Calculated properties

Q: What does r2SCAN give for Ag₃Au₆Ge (space group No. 11)?
A: The plasma frequency is 5.16 eV, the rms Fermi velocity is 7.80 ×10⁵ m/s, the resistivity times mean free path is 15.1 ×10⁻¹⁶ Ω m², the lowest plasma frequency is 4.73 eV, the highest plasma frequency is 5.83 eV and the resistivity times mean free path along best axis is 12.5 ×10⁻¹⁶ Ω m².